Within non-spin-polarized r²SCAN+rVV10//rev-vdW-DF2, SiBrI₃(ads) → SiBrI₂(ads) + I(ads) on HfSi(210) (remark: the same calculation in rev-vdW-DF2 missed its lab check; these minima needn't be the lowest) is found to have a forward barrier from the local minimum just before the transition state of 0.063 eV and a reverse barrier from the local minimum just after the transition state of 0.039 eV. Within PBEsol, a single W adatom on the Ru(0001) surface whose outermost layer is one-quarter Al (remark: the added element's arrangement is assumed) is found to have a distance to the nearest Ru atom (at the easiest hop's saddle) of 2.22 Å, a height above the clean surface's outermost atom (at the easiest hop's saddle) of 1.51 Å, a Bader charge (at the easiest hop's saddle) of 0.00 e and a magnitude of its Hirshfeld spin moment (at the easiest hop's saddle) of 0.00 μB. A surface O atom (bonded to Si, and to Al of the adsorbate; 0.3 Å below the adsorbate-free surface's top heavy atom) beside the adsorbed product of the step O-AlEt2* + NH3 → O-AlEt(NH2)* + C2H6 (earlier: AlEt3 monomer binds at O-H and loses Et as C2H6) on (101) surface of α-cristobalite SiO₂ with a single-silanol density of 4.9 nm⁻² (at a coverage of 0.61/nm²) was studied in r²SCAN on r²SCAN+rVV10 geometries (remark: the product may have lower forms), where its Bader charge of O (ground state) equals -1.63 e and its Bader charge of O (with the core hole, counting its charge) equals -0.89 e. Ir(H) Σ11 (113)/[1-10] symmetric tilt grain boundary, fcc Ir host with H at the boundary (areal solute density 1/0.86 nm⁻²) was studied in RPBE (remark: only its sign in r2SCAN was checked against measurements), where its Rice-Wang change in the work of separation per solute atom (negative if embrittling) (solute at its most stable site on either fracture surface) equals -1.32 eV. zirconium substituted for niobium at the 180° domain wall on the (11-20) plane of LiNbO₃ (space group R3c) (on the Y wall with the defect in charge state -1 at (0, 0, 0) of the paraelectric parent's rhombohedral cell, one defect every 82 Å² of wall) was studied in LDA on r²SCAN+rVV10 geometries (remark: not checked against measurements), where its barrier for the same area of wall without the defect equals 0.141 eV. Within r²SCAN molecular dynamics, one impact of a neutral 48 eV Ar atom on graphite (0001) (at normal incidence, aiming point 0.1 Å from the center of the largest gap between surface atoms, line of incidence 1.32 and 1.36 Å from two surface C atoms, substrate at 0 K, depths relative to the highest substrate atom, positive into the substrate) (remark: one trajectory, not a mean) is found to have a depth of the projectile (at 57 fs) of -0.51 Å, a depth of the projectile (at 74.9 fs) of -1.11 Å, a depth of the projectile (at 86.1 fs) of -1.69 Å, a depth of the projectile (at 96.7 fs) of -2.30 Å and a depth of the projectile (at 107.6 fs) of -2.94 Å. Within r²SCAN on HSE06 geometries, a N atom occupying an O lattice site in zinc monoxide (charge +2, spin 1/2, about Cs symmetry, nucleus: N with 1 O at 1.36 Å and 3 Zn at 1.93 to 2.13 Å, part of the defect and with the most spin) (remark: this charge is never the stable one; in a test radical the isotropic part was over 25% off the all-electron value) is found to have an isotropic ¹⁴N hyperfine coupling a of 36.2 MHz and an axial ¹⁴N hyperfine coupling b (A∥ = a + 2b) of 26.8 MHz. Within LAK on r²SCAN geometries, a Zn atom (bonded to 4 O; 2.75 Å from the defect) at an O vacancy (charge 0; the missing O was bonded to 3 Ga; nearest metals Ga at 1.6 Å, Ga at 1.8 Å, Ga at 2.4 Å, Zn at 2.7 Å and Ga at 3.5 Å) in amorphous In-Ga-Zn oxide (In:Ga:Zn = 1:2:1) (remark: such values missed their lab check; a learned potential made the glass) is found to have a quadrupole coupling C_Q of ⁶⁷Zn of 33.4 MHz. Within HSE06, a-InGaZnO₄:H_i (mean over the 8 sites having 1 Ga and 1 Zn as neighbours) (remark: a learned potential made the glass; probably too shallow; leaves out levels buried in the valence band) is found to have a filled Kohn-Sham level of H relative to the conduction band minimum (charge -1) of -2.02 eV. Within r²SCAN + T-matrix and Boltzmann transport, Sb on P's site in zinc-blende AlP (space group F-43m) (neutral, 1e20 defects/cm³) (remark: this method missed its lab check) is found to have a reduction of the lattice thermal conductivity at 300 K of 57 % and an added thermal resistivity at 300 K of 13 m K/kW. AlEt3 adsorbed on bare CoSi2(111), ending in a Si-Co-Si trilayer (coverage 0.91 per nm², intact) was studied in r²SCAN+rVV10 (remark: at best metastable, as a reacted form is lower in r2SCAN+rVV10), where its deformation energy of the surface equals 0.78 eV, its deformation energy of the adsorbate equals 2.05 eV, its interaction energy of the deformed adsorbate and surface equals -3.84 eV and its nonlocal dispersion term of the adsorption energy equals -0.65 eV. The N_i-S_Al defect pair (S off-center) in aluminium (space group Fm-3m, cubic) (108-site cell, pair separation 4.54 Å, no common host neighbours, N with 4 and S with 3 Al neighbours) was studied in RPBE on rescaled r²SCAN geometries (remark: not checked against measurements; takes r2SCAN's k-mesh correction, which is too large for this functional; may include binding to the vacancy beside S; may not be converged with the k-mesh), where its binding energy (positive if they attract) equals 0.094 eV. The band of the rock of CH3 bonded to Si (mixed with the wag of SiH2 bonded to C and Si; Si-C stretch of CH3 bonded to Si; the lower in wavenumber of 2 such; one mode per cell) at the reacting site before the step SiH2CH3* → SiH* + CH4(g) (at two bonded surface atoms (Si-SiH2CH3 and Si-H)) on H/Si(110) (H-capped everywhere but the reacting site) (cell area 1.3 nm²) was studied in rev-vdW-DF2, where its harmonic wavenumber equals 654 cm-1. A Zn atom (neighbours O at 2.00, 2.01, 2.01 and 2.02 Å; nearest metal Zn at 3.09 Å; 4.97 Å from the defect) at an O vacancy (charge +1; the missing O was bonded to 1 Ga and 3 Zn; nearest metals Ga at 1.7 Å, Zn at 1.8 Å, Zn at 2.6 Å, Zn at 2.6 Å and Zn at 3.5 Å) in amorphous Ga-Zn-O with Ga:Zn = 1:2 was studied in HSE06 on r²SCAN geometries (remark: a learned potential made the glass; this form is never the stable one in HSE06), where its net s spin on the atom (in its PAW sphere) equals 0.003 electrons, its net p spin on the atom (in its PAW sphere) equals 0.003 electrons and its net d spin on the atom (in its PAW sphere) equals 0.001 electrons. Within HSE06 ΔSCF on r²SCAN+rVV10 geometries, an O atom (in C5H7O2; bonded to C, and to Hf of the surface) of reacted acetylacetone (enol) (split into C5H7O2 (on Hf) and H (on N)) on aminated monoclinic HfO2(001), with 3.8 bridging NH2 and 3.8 bridging OH per nm² (coverage 0.95 per nm²) (remark: not checked against measurements; the surface is metastable, as it has a lower form; other products may be lower) is found to have a core-level O 1s binding-energy shift (relative to O bonded to C in gaseous Hacac) of -0.67 eV. A native N interstitial in cubic boron nitride (charge +1, spin 1, about D2d symmetry, nucleus: N with 4 B at 1.52 to 1.58 Å, 2.25 Å from the atom with the most spin, mean of 8 alike) was studied in DD-PBE0 on HSE06 geometries, where its isotropic ¹⁴N hyperfine coupling a equals 4.43 MHz, its axial ¹⁴N hyperfine coupling b (A∥ = a + 2b) equals 1.36 MHz and its net spin on the atom (in its Voronoi cell) equals 0.038 electrons.